First-principles data

Formula & Space group & Case & Theory & Remark & Result \\
\hline
Dy$_4$Te$_3$S$_4$ & C2/m & - & HSE06 & 4f levels left out & theoretical smallest direct gap 2.14 eV \\
MgAl2Se4 & R-3m & (0001) surface & r2SCAN+rVV10 & - & E$_{surf}$ 0.11 J/m2 \\
potassium tin trichloride & P2$_1$2$_1$2$_1$ & - & r2SCAN+rVV10 & - & net magnetization 0.00 μB per atom \\
BaAu$_2$ & P6/mmm & - & r2SCAN+rVV10 & - & theoretical energy gap 0.00 eV \\
Ca in 10 nm of Ga17In19N36 & - & - & HSE06 with charge correction, with the valence edge from PBE+U shifted to HSE06 & - & defect level (VBM = 0) 0.5189 eV \\
ThP$_2$(3 1 1) & Fm-3m & another cut & r2SCAN+rVV10 & perhaps lowered by a distortion & E$_{surf}$ 0.21 J/m2 \\
WMoC2 & P-6m2 & (10-10) surface & the study of adsorption in BEEF-vdW (on RPBE's structures) & - & BEEF-vdW ensemble spread of the N* binding energy 0.25 eV \\
Si: silicon with 1 N and 1 H added, and 3 Si removed, in charge state −2, structure 40558a & - & - & r2SCAN & - & relative energy (starting structure = 0) -1.94 eV \\
doped (GeSi)(Si) layer (d = 1.6 µm, N = 2·10¹⁵ cm⁻³) & - & - & VASP (mBJ) & - & electrical breakdown voltage 49.5 V; drift velocity of electrons at breakdown 0.811 10⁷ cm/s; E(α$_p$ = 10⁴ cm⁻¹) 0.367 MV/cm \\
KPtGe2As & I4mm & - & r2SCAN+rVV10 & - & theoretical energy gap 0.00 eV \\
Ba3(BO3)P & P63/mmc & - & r2SCAN+U, at the ground state's structure & - & estimated E$_{CBM}$ − E_5d for Eu²⁺ 0.16 eV \\
gamma-CuBr & F-43m & - & r2SCAN & - & net magnetization 0.00 μB per atom \\